DFT results

Compound	Symmetry	Method	Maximum atomic magnetic moment μ$_{max}$ [Bohr magnetons]	Saturation magnetization [T]	Energy by which FM order is favored over the best competing order [meV per magnetic atom]
LiFeSiO4	R3	r2SCAN+U	3.84	0.00	-7